Computed values

gaseous MoMe(CO)2, name: dicarbonyl(methyl)molybdenum
functional: B2GP-PLYP-D3(BJ)//ωB97X-D3(BJ)
remark: not checked against measurements; a ground state's spin is unsure
adiabatic electron affinity EA_ad: 1.62 eV
anion vertical detachment energy: 2.71 eV

gaseous CFCl, name: chlorofluoromethylene
functional: PBE0-D3(BJ)//ωB97X-D3(BJ)
remark: this method's mean absolute error is over its lab check's limit
adiabatic electron affinity EA_ad: 1.15 eV

gaseous ScCl2(AsH3), name: (arsine)dichloroscandium
functional: ωB97M-V//ωB97X-D3(BJ)
remark: not checked against measurements; a ground state's spin is unsure
adiabatic electron affinity EA_ad: 0.73 eV

gaseous VI, name: vanadium monoiodide
functional: r2SCAN-D4//ωB97X-D3(BJ)
remark: not checked against measurements; a ground state's spin is unsure
adiabatic electron affinity EA_ad: 0.99 eV

gaseous BHCl2, name: dichloroborane
functional: r2SCAN-D4//ωB97X-D3(BJ)
remark: not checked against measurements
adiabatic electron affinity EA_ad: 0.40 eV
anion vertical detachment energy: 1.36 eV

gaseous C2HF, name: fluoroacetylene
functional: r2SCAN-D4//ωB97X-D3(BJ)
remark: this method's mean absolute error is over its lab check's limit; the ion is at best metastable
adiabatic electron affinity EA_ad: 0.00 eV

gaseous MnCl(CO)2, name: dicarbonylchloromanganese
functional: ωB97M-V//ωB97X-D3(BJ)
remark: not checked against measurements; a ground state's spin is unsure; spin-contaminated
adiabatic electron affinity EA_ad: 1.57 eV
anion vertical detachment energy: 2.12 eV

gaseous CHF2CF2OCHCF3
functional: ωB97M-V//ωB97X-D3(BJ)
remark: not checked against measurements
adiabatic electron affinity EA_ad: 2.20 eV